DFT results

According to GGA-PBE, As2 Fe2 H2 O10 Pb1 (space group #12) (remark: not the ground state) has a highest spin moment of any atom of 3.803 μB. At the PET-OMat-S (machine-learned potential) level, Fe2PtNi (space group Pmmm) shows a lowest zone-centre optic mode frequency (negative when imaginary) of 111.0 cm^-1. At the revPBE+D3 level, the (11-20) surface of KMgAs (space group P63mc) (6.7 Å film) (remark: doubtful: it includes the strain energy of another functional's geometry) shows a surface energy of 0.60 J m-2. At the GGA-PBEsol level, a (110) slab of Ag (metallic silver) (13.2 Å film) (remark: doubtful: it includes the strain energy of another functional's geometry) shows a surface energy of 1.17 J m-2. Measurements on Ag (Fm-3m) find a mean surface energy of 1.086 J/m². At the GGA-PBE level, the (11-20) C1 N3 Ti4 surface (space group #166) (7.5 Å film) shows a surface energy of 2.88 J m-2. According to rVV10, a neutral sulfur vacancy (site 5 of 6) in Mo1 S6 W2 (space group #8) (36-atom cell) has a mean outward relaxation of the nearest neighbours around the defect of -0.022 angstrom and a largest displacement magnitude among host-lattice atoms of 0.092 angstrom. At the GGA-PBEsol level, a (10-10) slab of MgS (magnesium monosulfide) (space group #186) (3.5 Å film) shows a CBM depth below vacuum of 3.65 eV. At the GGA-PBEsol level, a neutral native carbon interstitial in C1 N4 Zr5 (space group #166) (30-atom cell) shows a largest displacement magnitude among host-lattice atoms of 0.623 angstrom. At the GGA-PBE level, ordered PdGe0.5Si0.5 (space group #26) shows a mean atomic volume of 15.8 A^3/atom. At the GGA-PBEsol level, HgBa2CuO4 (space group P4/mmm) shows a lattice constant a of 3.871 angstrom, a cell length c of 9.625 angstrom, a D_calc of 6.941 g/cm3, an average nearest-neighbor distance of 2.150 angstrom and an average distance from Cu to its 4 nearest neighbors of 1.935 angstrom. Measurements on it find a = 3.86, c = 9.5 Å (Hg-1201). At the PBE+D3(BJ) level, a freestanding sheet of ordered Bi2Se1.5Te1.5 (space group #10) (2 layers) shows a CBM depth below vacuum of 4.70 eV. At the vdW-DF-C09 level, a freestanding sheet of orthorhombic germanium(II) sulfide (2 layers) shows a m_e* of 1.86 mₑ. At the GGA-PBEsol level, the (001) surface of KF (space group Fm-3m) (10.8 Å film) shows an ionisation energy of 5.80 eV. Experimentally, KF (Fm-3m) has an ionisation energy of 10.44 eV (photoelectric threshold). At the LDA level, aluminum substituting for tin (next to 8 Ag and 4 Zr) in Ag3 Sn2 Zr3 (space group #99) (12.5% Al) shows an average DOS within approximately ±0.4 eV of the Fermi level of 0.486 states/eV per atom. According to GGA-PBEsol, a neutral Co vacancy in CoZnSiO4 (space group Imma) (28-atom cell) (remark: doubtful: the moment doesn't fit the electron count, so bands are partly filled on this k-mesh) has a calculated widest DOS gap near the Fermi level E_F of 0.281 eV and a calculated gap between the highest occupied and lowest unoccupied levels of 0.000 eV. According to PBE+D3(BJ), the (11-20) Al2 C3 Ga2 surface (space group #166) (6.7 Å film) has an ionisation energy of 4.78 eV.